Calculated properties

## amorphous InGaZnO$_{4}$ with a low mass density of 5.24 g cm⁻³, O atom (bonded to 2 In and 1 Ga at 1.81 to 2.10 Å), defect-free, quenched sample 5
r²SCAN with semicore states results
remark: such values missed their lab check; a learned potential made the glass; the sign means little, as η is near 1
¹⁷O quadrupolar coupling constant C_Q: -4.13 MHz

## (101)-oriented α-cristobalite SiO$_{2}$ with a single-silanol surface concentration of 4.9 × 10¹⁴ cm⁻², O atom (in CH3O3S; bonded to S) of the adsorbed product of the step OH* + MeSO3H → O3SMe* + H2O, coverage 0.61 per nm²
r²SCAN on r²SCAN+rVV10 geometries results
remark: the product may have lower forms
atoms-in-molecules (AIM) charge on O in the ground state: -1.30 e
O Bader charge (core-hole state, incl. hole charge): -0.71 e
increase in the adsorbate's Bader electron population with the core hole (an overestimate of the charge transfer): 0.09